Crystal; Symmetry; Theory; Remark; Result; lab value
AgRu2W; Fm-3m, cubic; r2SCAN+SOC; -; "density of states within about 0.2 eV of the Fermi energy 0.915 states/eV per atom; average Fermi velocity 3.222 10⁵ m/s"; -
PbS2Zn; P-4m2, tetragonal; GW (G₀W₀@PBEsol); -; calculated direct band gap 2.114 eV; -
CdPb2S2Se; P-3m1, trigonal; PBEsol; without LO-TO splitting; top zone-centre optical mode 238 cm-1; -
rock-salt strontium monosulfide; Fm-3m, cubic; GW (G₀W₀@PBE); -; calculated direct band gap 4.453 eV; smallest direct gap = 4.83 eV (NaCl type, single crystal, 2 K, direct gap at X point)